At the r2SCAN level, Au2BaIn4Pd in R-3m, No. 166 shows a Pd–In nearest-neighbor distance of 2.72 Å, an Au–In nearest-neighbor distance of 2.74 Å and a Ba–Au nearest-neighbor distance of 3.45 Å.

According to r2SCAN, GaIn8Sn6 in R-3, No. 148 has a Ga–Sn nearest-neighbor distance of 2.97 Å, a shortest In–In distance of 2.99 Å and an In–Sn nearest-neighbor distance of 3.08 Å.

According to r2SCAN+rVV10, Ca4La2Sb3O2 in I4/mmm has a La–O nearest-neighbor distance of 2.36 Å, a Ca–O nearest-neighbor distance of 2.40 Å, a Ca–Sb nearest-neighbor distance of 3.15 Å and a La–Sb nearest-neighbor distance of 3.36 Å.

According to r2SCAN+U, Ce5Hf2O12 in C2/m, No. 12 has a Hf–O nearest-neighbor distance of 2.05 Å and a Ce–O nearest-neighbor distance of 2.38 Å.

According to r2SCAN+rVV10, Br2Cl2Rb6Se in C2/m, No. 12 has a Rb–Cl nearest-neighbor distance of 3.23 Å, a Rb–Se nearest-neighbor distance of 3.23 Å and a Rb–Br nearest-neighbor distance of 3.44 Å.

At the r2SCAN level, Ca2Ga in P-62m shows a Ca–Ga nearest-neighbor distance of 3.05 Å.

According to r2SCAN, Co3Mg2Zn in R-3m, No. 166 has a shortest Co–Co distance of 2.42 Å, a Co–Zn nearest-neighbor distance of 2.48 Å and a Mg–Co nearest-neighbor distance of 2.84 Å.

According to r2SCAN, Li3SmBi2 in P-3m1 has a Li–Bi nearest-neighbor distance of 2.80 Å, a shortest Li–Li distance of 2.90 Å and a Sm–Bi nearest-neighbor distance of 3.27 Å.

According to r2SCAN+rVV10, Cl6ErPbTl in P-31c, No. 163 has an Er–Cl nearest-neighbor distance of 2.61 Å, a Pb–Cl nearest-neighbor distance of 2.88 Å and a Tl–Cl nearest-neighbor distance of 3.16 Å.

According to r2SCAN, La3Ni3Al2 in Pnma has a Ni–Al nearest-neighbor distance of 2.37 Å and a La–Ni nearest-neighbor distance of 2.72 Å.

According to r2SCAN, Al5Co6Ge in Cmmm, No. 65 has a Co–Ge nearest-neighbor distance of 2.43 Å and a Co–Al nearest-neighbor distance of 2.44 Å.

At the r2SCAN+rVV10 level, C4H16Br3CeO4 in P-1, No. 2 shows a H–O nearest-neighbor distance of 0.98 Å, a H–C nearest-neighbor distance of 1.08 Å, a H–Br nearest-neighbor distance of 2.28 Å and a Ce–O nearest-neighbor distance of 2.48 Å.

At the r2SCAN level, Ni12Sn3Te in P4/mmm, No. 123 shows a Ni–Sn nearest-neighbor distance of 2.59 Å, a shortest Ni–Ni distance of 2.60 Å and a Ni–Te nearest-neighbor distance of 2.61 Å.

According to r2SCAN, AgBr2F4Ir in P-1, No. 2 has an Ir–F nearest-neighbor distance of 1.92 Å, an Ir–Br nearest-neighbor distance of 2.44 Å and an Ag–F nearest-neighbor distance of 2.50 Å.

According to r2SCAN+rVV10, Br12Ce7Fe in R-3, No. 148 has a Ce–Fe nearest-neighbor distance of 2.73 Å and a Ce–Br nearest-neighbor distance of 3.01 Å.

At the r2SCAN level, BaHI3O9 in P21/c, No. 14 shows a H–O nearest-neighbor distance of 0.98 Å, an I–O nearest-neighbor distance of 1.80 Å and a Ba–O nearest-neighbor distance of 2.70 Å.